Simulation summary

[r2SCAN+rVV10] bare Ru(0001), N atom (in C8H20N2Si; bonded to 2 C and Si, and to Ru of the surface) of reacted SiH2(NEt2)2 (split into C8H20N2Si (on Ru) and 2 × H (on Ru)), coverage 0.63 per nm² (remark: other products may be lower): minimum bond distance r_min(N–C) = 1.48 Å, length of the longest nitrogen–carbon bond = 1.49 Å, bonded N–Si distance = 1.82 Å, adsorbate–surface N–Ru bond length = 2.30 Å, height above the topmost non-hydrogen atom of the adsorbate-free surface = 2.4 Å
[r2SCAN+rVV10] hydroxylated monoclinic HfO2(-111), with 2.3 terminal OH and 2.3 bridging OH per nm², N atom (bonded to 2 C, and to Hf of the surface) of intact adsorbed imidazole, coverage 0.76 per nm²: minimum bond distance r_min(N–C) = 1.32 Å, length of the longest nitrogen–carbon bond = 1.38 Å, adsorbate–surface N–Hf bond length = 2.33 Å, height above the topmost non-hydrogen atom of the adsorbate-free surface = 0.7 Å
[r2SCAN+rVV10] amorphous SiO2 bearing 4.1 OH groups per square nanometer, N atom (in C2H6NSi; bonded to 2 C and Si; accepting an H bond from O) of the adsorbed product of the step O-SiH(NMe2)2* → O-SiH(NMeCH2)* + HNMe2 (earlier: SiH(NMe2)3 binds at O-H and loses NMe2 as HNMe2), coverage 0.69 per nm² (remark: one small patch, and a learned potential made the glass; the surface is metastable, as it has a lower form; the product may have lower forms): minimum bond distance r_min(N–C) = 1.47 Å, length of the longest nitrogen–carbon bond = 1.54 Å, bonded N–Si distance = 1.74 Å, H···acceptor distance of the hydrogen bond accepted from O = 1.56 Å, height above the topmost non-hydrogen atom of the adsorbate-free surface = 0.0 Å